Simulation summary

Cu$_8$Ag$_4$RhNiCo$_2$ in P4mm by PBEsol → average volume per atom 13 Å³/atom
Na$_2$HCl, slab cut parallel to the (11$\bar{2}$0) plane, approximately 7 Å thick, {110} in cubic notation, with bromine replacing the outermost chlorine by LDA → electron affinity 2.0 eV
Bi$_2$Sb$_2$S$_3$Te$_3$ in Cm, freestanding sheet, thickness 1 layer by HSE06@PBE → computed lowest direct band-gap energy E$_{dir}$ 1.420 eV
AlTlSe$_2$ in I4/mcm by PW91 (remark: doubtful: it includes the strain energy of another functional's geometry) → formation enthalpy -0.8 eV per atom
Ti2CTe2 in I4/mmm, sheet, 1 layer by LDA → electron work function 4.8 eV
HfO$_2$, slab cut parallel to the (100) plane, around 9 Å in thickness by PBE → ionization potential (IP) 5.0 eV
Sn$_2$GeSiO$_8$ in P$\bar{1}$ by HSE06@PBE → computed bandgap energy 3.4 eV
hcp Au in P6$_3$/mmc, (10$\bar{1}$0) slab, t$_{film}$ = 5.0 Å by PBE → electron work function 5.5 eV [experiment: Au (Fm-3m): work function = 5.1 eV (photoelectric)]
NbVN$_2$ in Cmc2$_1$ by PBEsol → average volume per atom 10 Å³/atom
CoKO$_2$ in Cmme, manganese substitutional on cobalt, 1/8 substitution by LDA → ΔE$_{sub}$ -1.6 eV
AlGaAsSb in P3m1, neutral gallium antisite on the aluminum site, supercell of 36 atoms by PBEsol → average outward relaxation of the first-neighbor shell around the defect 0.004 Å, largest host-atom relaxation distance 0.019 Å
SnPt$_4$Y$_4$Ge$_3$ in P$\bar{4}$3m by r2SCAN → crystal density 9.030 g/cm3, average nearest-neighbor distance ⟨d$_{NN}$⟩ 2.791 Å, lattice constant a 6.470 Å, average distance from Sn to its 4 nearest neighbors 2.832 Å, average distance from Ge to its 4 nearest neighbors 2.792 Å
SnSSe in Cm, freestanding sheet, thickness 1 layer by r2SCAN+D3(BJ) → formation enthalpy -0.4 eV per atom
PdCo in P$\bar{3}$m1, (10$\bar{1}$0) slab, t$_{film}$ = 4.5 Å by LDA → electron work function 5.3 eV
rhombohedral In$_2$O$_3$ by PBEsol → formation enthalpy -1.6 eV per atom [experiment: formation enthalpy = -925.92 kJ/mol (α, 298 K)]
Li2BrI in P3m1 by HSE06@PBE → computed largest E$_g$ near the Fermi energy 5.056 eV, computed energy gap between occupied and unoccupied states 5.056 eV